{"compound": "Cu2Al4AsPSe4", "space_group": "C222", "method": "vdW-DF-C09", "ΔEf [eV/atom]": -0.55}
{"compound": "ordered Cd0.25Zn0.75Se0.5Te0.5", "space_group": "Cm", "method": "HISS", "average electron effective mass [m₀]": 0.15}
{"compound": "CuSn2", "space_group": "Fm-3m", "method": "DFT-LDA", "remark": "doubtful", "density of electronic states g(E) within roughly 0.4 eV on either side of the Fermi level [states/eV per atom]": 0.475}
{"compound": "lead selenide", "space_group": "P6_3/mmc", "method": "r2SCAN+rVV10", "ΔEf [eV/atom]": -0.62, "observed": "PbSe (Fm-3m): formation enthalpy = -100.3 kJ/mol (single crystal, from cell data at 490-600 K, recalculated to 298.15 K, electrochemical cell)"}
{"compound": "Ta4CoSi", "space_group": "P4/mcc", "method": "r2SCAN meta-GGA", "calculated bandgap energy [eV]": 0.00}
{"compound": "ZrAuAl2", "system": "(001) film, about 13 Å thick (on the ordered crystal's own axes)", "method": "HSE06 hybrid DFT", "vacuum work function [eV]": 4.27}
{"compound": "Ca2Ag6Zn", "space_group": "P-3m1", "system": "(10-10) facet, 10.1 Å thin film", "method": "PET-MAD-S 1.6 (machine-learned potential)", "surface formation energy [J/m2]": 0.81}
{"compound": "ordered Ba0.5Sr0.5Te", "space_group": "R-3m", "system": "(10-10) facet, 8.3 Å thin film", "method": "DFT (PBEsol)", "E_vac − E_CBM [eV]": 3.23}